crystal	space group	case	functional	result
rocksalt NbC	Fm-3m	-	r2SCAN	phonon-limited resistivity at room temperature along the most conductive direction (r2SCAN) 23.32 uOhm cm; r2SCAN electrical resistivity anisotropy ratio (max/min) 1.00; ρ_ph(77 K) from Ziman's formula with r2SCAN 3.00 uOhm cm; phonon-limited temperature coefficient of resistivity α (r2SCAN, 300 K) 0.400 % per K; Drude relaxation time at room temperature (r2SCAN) 3.6 fs; unscreened plasma frequency ω_p from the r²SCAN functional 7.66 eV
rhombohedral MgScGaO4	R3m	(11-20)-oriented surface	r2SCAN	γ_surf 1.38 J/m2
orthorhombic BaPtSi2	Pmmn	interstitial O atom	revTPSS	E_bind (single O interstitial) 3.89 eV; relaxation volume Ω_rel of an interstitial oxygen atom 8.9 Å3; ΔM_tot of the cell on adding one O atom 0.00 μB
Ca5Bi3O	I4/mcm	-	r2SCAN	atomic volume 28.6 Å³/atom
orthorhombic SrGaH5	Pnma	-	r2SCAN	bulk elastic modulus 27 GPa
B2 YRh	Pm-3m	-	r2SCAN	bulk elastic modulus 117 GPa
tetragonal MgZrN2	I41/amd	-	HSE06+D3	atomic volume 11.0 Å³/atom
orthorhombic ThIr	Cmcm	-	RPA on RPBE's orbitals, for r²SCAN's lowest face	surface energy in the random phase approximation 1.40 J/m2